Computed values

formula & symmetry & theory & volume [Å³/atom] \\
\hline
CuMgO2 & P4/mmm & r2SCAN+D3(BJ) & 9.8 \\